r2SCAN on r2SCAN+rVV10 geometries gives an N atom (bonded to H and 2 C, and to Si of the surface; donating an H bond to N) of intact adsorbed HNMe2 on β-Si3N4 (0001) surface without adsorbates (coverage 0.67 × 10¹⁴ cm⁻²) (remark: the surface is metastable, as it has a lower form) a Bader effective charge of nitrogen in the ground state of -1.42 e, a QTAIM charge of N in the presence of the core hole, including the hole's charge of -1.31 e and an increase in the adsorbate's Bader electron population with the core hole (an overestimate of the charge transfer) of 0.22.
r2SCAN predicts that tungsten at an interstitial site in gallium mononitride (GaN) (charge +4, atom: N with 1 W at 1.78 Å and 3 Ga at 2.02 to 2.18 Å, 1.8 Å from the defect) has a ground-state partial charge on nitrogen from Bader analysis of -1.36 e and a shift in the QTAIM atomic charge of N from its value in the defect-free crystal of 0.25 e.